DFT results

LAK + Landauer transport gives O at the Σ13 (431)[-111] symmetric tilt grain boundary in fcc Cu (substituting for Cu, 3.07 solute atoms per nm²) (remark: the same calculation in r2SCAN missed its lab check on pure metals' clean boundaries; may not be converged) an excess specific resistance relative to the clean boundary of 0.479 fΩ m², a specific resistance (resistance × area) of 0.626 fΩ m², a 1 − T̄ (T̄ = mean electron transmission probability) of 41.9 % and a Landauer conductance divided by cross-sectional area of 0.6699 ×10¹⁵ S/m².
r2SCAN+rVV10 gives the reaction C2H2(g) → C2H2* (addition to dangling bonds; one C atom bonds to each site) at the two atoms of one dimer (bare Ge and bare Ge) on otherwise H-covered Ge(001)-2×1 (2.56 nm² cell) a difference in zero-point energy between the transition state and the adsorbed state of -0.02 eV, a zero-point energy correction to the transition-state energy relative to the separated reactants of 0.00 eV, a ΔZPE_ads before reaction of 0.02 eV and a zero-point vibrational contribution to the energy of reaction, with the separated reactants as the zero of energy and the product as the final state of 0.12 eV.
PBE0-D3(BJ)//ωB97X-D3(BJ) gives the gas-phase dissociation Mo(iPr)F5 → Mo(iPr)F4 + F (remark: not checked against measurements) an energy required to break the bond at T = 0 K of 3.27 eV.
PBE0-D3(BJ) predicts that the gas-phase reaction IrCp(CO)(NH3) → IrCp(NH3) + CO has an Ir-C internuclear distance to the outgoing ligand in the undissociated reactant of 1.806 Å, a Wiberg-Mayer bond order to the leaving group (total) of 1.37, a relaxed force constant of the bond that breaks of 493 N/m, a Bader fragment charge of the leaving ligand before dissociation of -0.34 e and a D$_e$ (frozen fragment geometries) of 335 kJ/mol.
r2SCAN molecular dynamics predicts that one impact of a neutral 25 eV F atom on clean (0001) surface of ruthenium (normal impact on a slab at 0 K, aimed 0.1 Å away from the topmost Ru, with a top Ru atom 0.10 Å off the incident axis and another Ru, 2.0 Å deep, 1.48 Å off it) (remark: one trajectory, not a mean) has a maximum F penetration depth (measured from the highest target atom, negative above it) of -1.13 Å, a r$_{min}$(projectile–Ru) over the trajectory of 1.17 Å and a maximum E$_{recoil}$ over all Ru atoms of the slab of 13.58 eV.
rev-vdW-DF2 gives Ni(acac)2 adsorbed on Ni/Si-terminated NiSi(111) precovered with 2.6 Si per nm² (1.54 nm² cell, acac: acetylacetonate) a shortest Ni_ads–Ni_surf distance of 2.53 Å, a minimum adsorbate–surface O–Si distance of 1.74 Å, a minimum adsorbate–surface C–Si distance of 1.98 Å, a longest carbon-carbon bond length in the adsorbate of 1.52 Å, a longest Ni-O bond length in the adsorbate of 2.15 Å and a longest C-O bond length in the adsorbate of 1.48 Å.
r2SCAN+rVV10//rev-vdW-DF2 predicts that the dissociation of adsorbed Al(C$_2$H$_5$)(acac) into adsorbed Al(C$_2$H$_5$) and adsorbed acac on Al/Ir-terminated IrAl(110) (acac: acetylacetonate) (remark: this method puts whole depositions too far uphill) has a ΔE$_{rxn}$ (species adsorbed separately) of 0.91 eV.
r2SCAN meta-GGA predicts that Re at the Σ19 (116)[1-10] symmetric tilt grain boundary in bcc Mo (most stable site, one solute atom per 0.61 nm²) has a nearest Mo neighbour distance from the Re solute of 2.54 Å, a Bader charge of the Re solute of -0.93 e and a Re solute Voronoi volume of 14.5 Å³.
rev-vdW-DF2 gives Ir(C$_2$H$_5$)(CO)$_3$ on Ir(111) (remark: a ligand is bound by another atom than usual; some starts fell apart, so it may be short-lived) a net charge of the adsorbed species by Bader analysis of -0.48 e, a work function shift on adsorption at 1 adsorbate per 1.03 nm² of -0.36 eV and an ω$_{max}$ of the adsorbate (harmonic) of 3027 cm-1.
ωB97M-V//PBE0-D3(BJ) gives the gas-phase reaction TaF5(thf) → TaF5 + THF (thf: tetrahydrofuran) (remark: not checked against measurements) a DH_298 (bond dissociation enthalpy) of 125.4 kJ/mol, a free energy change ΔG for the reaction at 298 K, 1 bar of 76 kJ/mol, a free energy change ΔG for the reaction at 500 K, 1 bar of 42 kJ/mol and a free energy change ΔG for the reaction at 700 K, 1 bar of 8 kJ/mol.
DFT (PBEsol) predicts that Ruddlesden-Popper Sr4Ti3O10 ((001) film clamped to the lattice of SrMoO3, space group Aea2, the ideal Ruddlesden-Popper cell's axes a ≤ b, single domain at 0 K and fixed strain) (remark: the same calculation in r2SCAN+rVV10 missed its lab check; the cell is polar, so this may be a frozen ferroelectric's response) has a minimum principal static relative permittivity of 31.8, a middle principal value of the diagonalised static permittivity tensor of 76.7 and a max. principal static k-value of 122.
HSE06 on r2SCAN geometries predicts that a Ga atom (neighbours O at 1.79, 1.82, 1.83 and 1.96 Å; nearest metal Zn at 3.17 Å; 2.59 Å from the defect) at interstitial H (charge +1; as a hydroxyl; nearest metals Zn at 2.5 Å, In at 2.6 Å, Ga at 2.6 Å, Zn at 2.6 Å and Zn at 2.8 Å) in amorphous InGaZnO4 of low density (4.75 g/cm³) (remark: such values missed their lab check; a learned potential made the glass; includes a lasting rearrangement of the glass) has a C_Q (e²qQ/h) of ⁷¹Ga of 24.3 MHz and a quadrupolar asymmetry parameter η$_Q$ of 0.76.